Computed values

gas-phase negative ion formation via e⁻ + GeF3Cl → GeF3⁻ + Cl | PBE0-D3(BJ)//ωB97X-D3(BJ) (remark: not checked against measurements) | thermochemical threshold at 0 K: 0.27 eV
polar Pca2₁ phase of Hf0.5Zr0.5O2 with 6.25 cat.% Ce, (111)-oriented film at -2% epitaxial strain, biaxial, one Hf15Zr15Ce2O64 special quasirandom structure, uniform switching through the Pbcm phase, oxygen ions passing through the cation planes | DFT-PBEsol (remark: not checked against measurements) | barrier height for polarization switching: 131.7 meV per formula unit | energy difference between the reversed and initial states at fixed dopant positions: 5.9 meV per formula unit | ferroelectric polarization P_s along c, half of the total reversal 2P_s: 66.9 μC cm⁻²
diamond (Fd-3m) with N on 0.781% of the C sites (1.4×10²¹ cm⁻³), periodic array of neutral dopants, at the undoped r2SCAN lattice, site symmetry 3m, no spin-orbit coupling | DFT-r2SCAN (remark: not checked against measurements) | calculated mean energy of the majority-spin N p level in the gap (above the valence band edge): 2.28 eV | calculated bottom of the majority-spin N p level in the gap (above the valence band edge): 2.02 eV | calculated top of the majority-spin N p level in the gap (above the valence band edge): 2.44 eV | occupied fraction of the majority-spin N p-derived defect level in the energy gap: 100 % | share on N of the majority-spin N p level in the gap: 27 %
4H-type KTaO3, at zero stress | r2SCAN+rVV10 (remark: not checked against measurements; the 4H hexagonal cell's phonons weren't tested) | energy with the perovskite phase taken as zero: 671.9 meV per formula unit
the reaction Al(Cp)* → Al* + (Cp)* on Al/Sc-terminated Al3Sc(111) | harmonic transition-state theory on optB88-vdW//rev-vdW-DF2 (remark: the same calculation in rev-vdW-DF2 missed its lab check on barriers) | log10 k_f(200 °C) in s⁻¹: 8.8 | log10 k_f(300 °C) in s⁻¹: 9.3 | log10 k_f(400 °C) in s⁻¹: 9.7 | log10 of the reverse rate coefficient in s⁻¹ per surface site at 300 °C, for unit coverages of the reacting species: 4.5 | log10 of the reaction probability per gas-surface collision at 300 °C: 0.0
vacuum-separated HfO2 (011) slab containing 8 cation planes and constructed from the non-centrosymmetric orthorhombic structure (space group Pca2_1), polarization axis c, +1.5% applied biaxial strain, adsorbate-free | r2SCAN+rVV10 (remark: not checked against measurements; it may have no barrier to the lower form; only metastable; the k-mesh can miss a band edge) | electron affinity (EA) based on the bulk conduction band edge, on the face with positive polarisation charge: 0.48 eV | E_vac − E_CBM(bulk) at the negative polar face: 2.20 eV
gaseous Bi(SH)2⁻, singlet, anion of: bis(sulfanyl)bismuth | ωB97X-D3(BJ) | zero-point vibrational energy: 0.496 eV | harmonic wavenumber of the lowest-frequency vibration: 101 cm^-1 | harmonic wavenumber of the highest-frequency mode: 2733 cm^-1
reaction MoH2(cyclo[C(CH2CH2)CHCHCHCH])(EtCp)* → MoH2(EtCp)* + cyclo[C(CH2CH2)CHCHCHCH]* on Mo(110) | optB88-vdW//rev-vdW-DF2 (remark: the same calculation in rev-vdW-DF2 missed its lab check) | activation energy from the adsorbed reactant: 0.31 eV
Be-doped anatase TiO2 (1 Be substituting for Ti and 1 interstitial Be per 8 formula units), minimum-energy configuration among those examined, symmetry P1, at zero applied stress, ideal anatase axes ordered a ≤ b | DFT-PBEsol (remark: the same calculation in PBEsol on the r2SCAN+rVV10 structure missed its lab check) | optical relative permittivity parallel to a: 6.15 | b-axis optical permittivity: 6.37 | high-frequency dielectric constant along c: 5.53
CH3NH* dissociation to CH2NH* + H* on the NiSi(111) surface exposing both Ni and Si | r2SCAN+rVV10//rev-vdW-DF2 (remark: not checked against measurements) | ΔE of reaction with adsorbates at infinite separation: -0.60 eV
CH3C(CH3)O* dissociation to CH3C(CH2)O* + H* on the TiN(100) surface exposing both N and Ti | harmonic transition-state theory on RPBE//rev-vdW-DF2 | log10 k_f(200 °C) in s⁻¹: 5.0 | log10 k_f(300 °C) in s⁻¹: 6.6 | log10 k_f(400 °C) in s⁻¹: 7.7 | log10 of the reverse rate coefficient in s⁻¹ per surface site at 300 °C, for unit coverages of the reacting species: 5.6 | log10 of the reaction probability per gas-surface collision at 300 °C: -12.4
gaseous ZrMeCl3, name: trichloro(methyl)zirconium | ωB97M-V//ωB97X-D3(BJ) (remark: not checked against measurements) | VIE: 10.62 eV | adiabatic ionization energy: 9.66 eV | vertical electron affinity (VEA): 0.70 eV | EA (adiabatic): 1.27 eV | anion vertical detachment energy: 1.88 eV